ZrMo2O6 (P21/c) by DFT (r2SCAN) → enthalpy of formation -2.6 eV per atom